crystal  symmetry  case  method  remark  result  experimental value
Cd3Zn2S4Se  R3m, #160  -1.5% axial strain in the [11-20] direction  Stillinger-Weber (force field)  -  volume per atom 23.0 Å³ per atom  -
YCd2PO6  R-3  -  PBEsol  without LO-TO splitting  maximum zone-center phonon frequency (no LO-TO splitting) 785 cm^-1  -
NbRuB  P-62m, #189  -  MS1  doubtful: it includes the strain energy of another functional's geometry  ΔHf -0.53 eV atom⁻¹  -
CoSc3N  Pm-3m  -  PBEsol  -  net magnetization 0.06 Bohr magnetons per atom  -
η-AuSn4  Ccce, #68  -1.6% axial strain in the [001] direction  r2SCAN  -  maximum first-shell bond length around gold 2.893 Å; mean transverse normal strain 0.561 %  -
TiSiC2  R3m  -  PBEsol  -  computed smallest valence-to-conduction band gap at the same k-point 1.081 eV  -
K2ScO6Cl  Fm-3m  -  PBEsol  -  computed smallest valence-to-conduction band gap at the same k-point 0.462 eV  -
Sr2Al2O5  C2/m, #12  -  HSE06  -  computed VBM–CBM gap 5.64 eV  -
TaB4  P63/mmc, #194  -  r2SCAN  -  stiffness matrix element C33 787.7 GPa; stiffness matrix element C44 183.6 GPa; Poisson's ratio (Voigt–Reuss–Hill average) 0.241; vL (polycrystal) 7.578 km/s; transverse elastic wave velocity in the polycrystal 4.427 km/s; Debye characteristic temperature from elastic data 709.6 K  -
SrRh2GeP  I4mm  -  PBEsol  -  ΔHf -0.92 eV atom⁻¹  -
Cu4TiTe3S  Cm  -  HSE06  -  ΔHf -0.51 eV atom⁻¹  -
A15 Nb3Si  Pm-3n  +2% biaxial strain in the (001) plane  r2SCAN  -  crystallographic density Dx 7.495 g/cm³; average nearest-neighbor distance ⟨dNN⟩ 2.616 Å; minimum first-shell distance around Si 2.840 Å; maximum first-shell bond length around silicon 2.897 Å; ε⊥ (normal to the (001) plane) -1.405 %  unstrained Nb3Si (hexagonal): density = 7.8 g/cm³